formula & system & functional & remark & result \\
\hline
Al in place of Mo at the MoSi$_{2}$(110) (tetragonal) / TiN(111) (Ti-terminated) coincidence interface & one solute atom per 0.71 nm², matched at 4:9 surface cells, rotated by 0.1°, TiN strained by 0.9% and 0.6% & r²SCAN & not checked against measurements; an idealized interface, with no sites tried inside the TiN; the conductor would break within itself first & ΔE$_{seg}$ (substitutional site in bulk MoSi$_{2}$ → TiN fracture surface, < 0 if bound) -2.45 eV \\
S substituting for Mo at the coincidence interface of tetragonal MoSi2(110) with Si-terminated 3C-SiC(111) & one solute atom per 0.71 nm², matched at 4:9 surface cells, rotated by 0.1°, SiC strained by -2% and -2.3% & r²SCAN & not checked against measurements; an idealized interface, with no sites tried inside the SiC; includes a transfer of charge that parted faces wouldn't have & ΔE$_{seg}$ (substitutional site in bulk MoSi$_{2}$ → SiC fracture surface, < 0 if bound) -6.89 eV \\